At the GGA-PBE level, tetragonal LaLuMgO₄ [I4mm] (remark: doubtful: it includes the strain energy of another functional's geometry) shows an E_form of -3.01 eV atom⁻¹.
At the GFN1-xTB (tight binding) level, trigonal Mo₂S₄Se₂W [P3m1] (+0.75% [11̄00] uniaxial strain) (remark: doubtful: it relaxed to a cell whose proportions differ from the given one's by over 8%) shows an orientationally averaged effective hole mass (harmonic average) of 0.704 m₀, a ΔE vs. the undeformed cell of 0.474 meV atom⁻¹ and an applied uniaxial stress (σ > 0 for tension) of 1.111 GPa.
According to WC, hexagonal Ga₂Nb [P6/mmm] has a D(E) averaged from about 0.2 eV below to about 0.2 eV above EF of 0.510 states/eV per atom and a mean Fermi velocity ⟨vF⟩ of 4.533 10⁵ m/s.
At the rev-vdW-DF2 level, monoclinic ordered Sn₀.₅Ge₀.₅Sb₂Te₄ [P2/m] (-1.5% [100] uniaxial strain) shows a cell volume per atom of 31.7 Å^3/atom.
At the DFT-LDA level, trigonal Mg₃SSe₂ [P3m1] shows a CBM effective mass of 0.19 m₀.
According to DFT-LDA, trigonal ordered Ta₁.₅Nb₁.₅C₂ [P3m1] has a mass density of 11.26 g/cm^3, an average nearest-neighbor distance of 2.147 Å, a cell length a of 3.099 Å, a c-axis length of 15.42 Å and an average distance from the Ta site to its first coordination shell of 2.173 Å.
According to PBE0@PBE, a two-dimensional crystal of ordered Ga₀.₅Al₀.₅Te (ε_biax = +1.6% in plane) (remark: doubtful) has a CBM depth below vacuum of 3.13 eV.
According to MACE-MPA-0 (machine-learned potential), orthorhombic ordered Ta₀.₅Nb₀.₅C [Pmm2] has a cell volume per atom of 11.7 Å^3/atom.
According to GGA-PBE, orthorhombic B₂Cr₂Ni [Cmcm] has a largest on-site spin moment of 0.090 Bohr magnetons.
At the r²SCAN level, monoclinic O₈Ta₃V [P2/m] (+2% isotropic strain within the (001) plane) (remark: doubtful: the cell isn't fully relaxed) shows a D(E) averaged from about 0.4 eV below to about 0.4 eV above EF of 0.376 states/eV per atom, a spin polarization ratio near the Fermi energy of 48.85 %, a largest on-site spin moment of 2.377 Bohr magnetons, a ΔE vs. the undeformed cell of 5.625 meV atom⁻¹ and a mean in-plane stress σ∥ (positive = tensile) of 3.910 GPa.
According to PBE+D3(BJ), tetragonal O₄Sn₃Zn [I4mm] has a cell volume per atom of 17.0 Å^3/atom.
According to vdW-DF, tetragonal sodium perrhenate [I4₁/amd] has an elastic stiffness c44 of 10.53 GPa.
According to GLLB-SC, příbramite (copper antimony diselenide) (+3% isotropic strain within the (001) plane) has an orientationally averaged effective hole mass (harmonic average) of 2.178 m₀.
At the SCAN level, cubic PbTiO3 [Pm-3m] (started as Pmmm) shows an E_form of -2.59 eV atom⁻¹. As measured, PbTiO3 (tetragonal, P4mm) has a formation enthalpy of -1145.2 kJ/mol (298 K).
At the GGA-PBEsol level, alpha-copper(I) tetrachloroaluminate (+1% [001] uniaxial strain, lateral dimensions fixed) shows a ΔE vs. the undeformed cell of 0.091 meV atom⁻¹ and an applied uniaxial stress (σ > 0 for tension) of 0.274 GPa.
According to PBE+U, monoclinic Mn₄O₁₂PbPr₃ [Pm] has a cell volume per atom of 12.2 Å^3/atom.